Calculated properties

Formula	Space group	Functional	Result
NbW3(PO4)6	P1	r2SCAN+U	valence band effective density of states Nv at 300 K 8.3e+20 cm^-3; energy separation to the next valence band of the same spin 0.00 eV; magnitude of the VBM offset between spin channels 2.67 eV
Cs2MgPu2S6	C2/m	r2SCAN+rVV10	valence band effective density of states Nv at 300 K 9.8e+19 cm^-3; energy separation to the next valence band of the same spin 0.23 eV; magnitude of the VBM offset between spin channels 0.82 eV
AmCm3V4O16	C222	DFT (r2SCAN)	valence band effective density of states Nv at 300 K 6.6e+20 cm^-3; energy separation to the next valence band of the same spin 0.07 eV; magnitude of the VBM offset between spin channels 1.31 eV
CoCr2GeO6	R3	r2SCAN+U	valence band effective density of states Nv at 300 K 1.6e+21 cm^-3; energy separation to the next valence band of the same spin 0.00 eV; magnitude of the VBM offset between spin channels 0.48 eV
NaNpPo2	R-3m	r2SCAN+rVV10	valence band effective density of states Nv at 300 K 1.1e+19 cm^-3; energy separation to the next valence band of the same spin 0.00 eV; magnitude of the VBM offset between spin channels 1.15 eV
YbCo4O8	C2/m	r2SCAN+U	valence band effective density of states Nv at 300 K 1.1e+20 cm^-3; energy separation to the next valence band of the same spin 0.07 eV; magnitude of the VBM offset between spin channels 0.02 eV
NpBr3F	Ima2	r2SCAN+rVV10	valence band effective density of states Nv at 300 K 2e+20 cm^-3; energy separation to the next valence band of the same spin 0.06 eV; magnitude of the VBM offset between spin channels 0.39 eV
BaPbNiF6	P3	r2SCAN+U	valence band effective density of states Nv at 300 K 5.9e+20 cm^-3; energy separation to the next valence band of the same spin 0.13 eV; magnitude of the VBM offset between spin channels 0.15 eV
Ba3GdInS6	R-3c	r2SCAN+rVV10	valence band effective density of states Nv at 300 K 2.5e+20 cm^-3; energy separation to the next valence band of the same spin 0.00 eV; magnitude of the VBM offset between spin channels 0.01 eV
Li2PbUBr8	P-1	r2SCAN+U	valence band effective density of states Nv at 300 K 4.4e+19 cm^-3; energy separation to the next valence band of the same spin 0.11 eV; magnitude of the VBM offset between spin channels 0.21 eV
ThUO4	R-3m	r2SCAN+U	valence band effective density of states Nv at 300 K 6e+20 cm^-3; energy separation to the next valence band of the same spin 0.15 eV; magnitude of the VBM offset between spin channels 2.35 eV
Sr4RhO6	R-3c	DFT (r2SCAN)	valence band effective density of states Nv at 300 K 1.5e+20 cm^-3; energy separation to the next valence band of the same spin 0.00 eV; magnitude of the VBM offset between spin channels 0.19 eV
CsTlMoBr6	P-31c	r2SCAN+U+rVV10	valence band effective density of states Nv at 300 K 9.5e+20 cm^-3; energy separation to the next valence band of the same spin 0.00 eV; magnitude of the VBM offset between spin channels 0.77 eV
CaCrB3O7	Cmme	r2SCAN+U	valence band effective density of states Nv at 300 K 7.2e+19 cm^-3; energy separation to the next valence band of the same spin 0.08 eV; magnitude of the VBM offset between spin channels 1.15 eV
Cr2P3TeO12	Cc	r2SCAN+U	valence band effective density of states Nv at 300 K 8.4e+20 cm^-3; energy separation to the next valence band of the same spin 0.00 eV; magnitude of the VBM offset between spin channels 0.71 eV
NaTl3Np3S8	R-3m	r2SCAN+rVV10	valence band effective density of states Nv at 300 K 3.9e+19 cm^-3; energy separation to the next valence band of the same spin 0.06 eV; magnitude of the VBM offset between spin channels 0.00 eV
BaEuInNbO6	F-43m	DFT (r2SCAN)	valence band effective density of states Nv at 300 K 3.5e+21 cm^-3; energy separation to the next valence band of the same spin 0.00 eV
Na3AlCr2S6	C2/m	DFT (r2SCAN)	valence band effective density of states Nv at 300 K 1.9e+20 cm^-3; energy separation to the next valence band of the same spin 0.00 eV; magnitude of the VBM offset between spin channels 0.08 eV
K4Y3UTe8	R-3m	r2SCAN+rVV10	valence band effective density of states Nv at 300 K 2.5e+20 cm^-3; energy separation to the next valence band of the same spin 0.00 eV; magnitude of the VBM offset between spin channels 1.26 eV
NaCu(IO3)3	P-1	DFT (r2SCAN)	valence band effective density of states Nv at 300 K 5e+20 cm^-3; energy separation to the next valence band of the same spin 0.64 eV; magnitude of the VBM offset between spin channels 0.25 eV
Cs2CuBr2Cl2	Cmce	r2SCAN+rVV10	valence band effective density of states Nv at 300 K 8.5e+19 cm^-3; energy separation to the next valence band of the same spin 0.05 eV; magnitude of the VBM offset between spin channels 0.61 eV
rubidium gadolinium bis(molybdate)	P-3m1	DFT (r2SCAN)	valence band effective density of states Nv at 300 K 1.2e+21 cm^-3; energy separation to the next valence band of the same spin 0.00 eV; magnitude of the VBM offset between spin channels 0.00 eV
C20H8CoN6S8	P-1	r2SCAN+rVV10	valence band effective density of states Nv at 300 K 3.8e+20 cm^-3; energy separation to the next valence band of the same spin 0.14 eV; magnitude of the VBM offset between spin channels 0.02 eV
Cs2CeU2Se6	C2/m	r2SCAN+rVV10	valence band effective density of states Nv at 300 K 3.7e+20 cm^-3; energy separation to the next valence band of the same spin 0.03 eV; magnitude of the VBM offset between spin channels 1.82 eV